Computed values

rVV10 predicts that a freestanding sheet of Br2 Ge1 I2 Sn1 (P2/m) (1-layer slab) has an ionization potential of 6.05 eV.
HSE06@PBE gives the (100) surface of MgSiO3 (C2/m) (18.5 Å film) an ionization potential of 9.10 eV.
DFT (PBE) gives a slab model of the (100) surface of hafnium titanium oxide (HfTiO4) (thickness t ≈ 12 Å (ordered-cell indices)) an ionization potential of 7.21 eV.
DFT (PBEsol) predicts that the (0001) surface of α-quartz SiO2 (P3221) (12.7 Å film) has an ionization potential of 8.37 eV. In experiments on SiO2 (amorphous), the ionisation energy is 9.4 eV.
DFT (PBEsol) gives the (1 0 0) surface plane of indium gallium aluminum arsenide (InGaAl3As5) (Imm2) (4.1 Å slab) an ionization potential of 5.22 eV.
PBE0@PBE gives 3C-SiC(1 1 0) surface (6.1 Å thick hydrogen-passivated film) an ionization potential of 6.17 eV.
HSE06 hybrid DFT gives a sheet of SnO an ionization potential of 5.99 eV.
DFT (PBEsol) gives the (11-20) surface plane of mercury zinc selenide (HgZnSe2) (P3m1) (4.1 Å slab) an ionization potential of 5.80 eV.
PBE0@PBE gives the (11-20) surface of Sr2F3Cl (R3m) (6.3 Å film) an ionization potential of 7.73 eV.
HSE06+D3(BJ)-ATM gives a freestanding sheet of beta-InSe (P63/mmc) (2-layer-thick film) an ionization potential of 6.13 eV.
HSE06@PBE predicts that a slab model of the (11-20) surface of cadmium zinc sulfide (CdZn3S4) (thickness t ≈ 8 Å (ordered-cell indices)) has an ionization potential of 6.96 eV.
DFT (PBE) gives the (1 0 0) surface plane of indium gallium sulfide (InGaS2) (Pmn21) (5.7 Å slab) an ionization potential of 5.49 eV.